compound  case  theory  remark  eff. coordination no., cation layer 1 from the surface, avg. of both faces  eff. coordination no., cation layer 2 from the surface, avg. of both faces  eff. coordination no., cation layer 3 from the surface, avg. of both faces  eff. coordination no., cation layer 4 from the surface, avg. of both faces
free-standing (100) slab of tetragonal (P42/nmc) HfO₂ with 8 cation layers  (a, b, c) = (3.6, 3.6, 5.2) Å for indexing, 2:1 F-for-O exchange on both faces, 2 O replaced per face per 37 Å² cell  r2SCAN+rVV10  not checked against measurements; it may have no barrier to the lower form; only metastable  5.4  7.0  7.0  6.8
free-standing (100) slab of tetragonal (P42/nmc) ZrO₂ with 8 cation layers  (a, b, c) = (3.6, 3.6, 5.2) Å for indexing, 2:1 F-for-O exchange on both faces, 1 O replaced per face per 37 Å² cell  r2SCAN+rVV10  not checked against measurements; it may have no barrier to the lower form; only metastable  5.7  6.9  6.45  6.6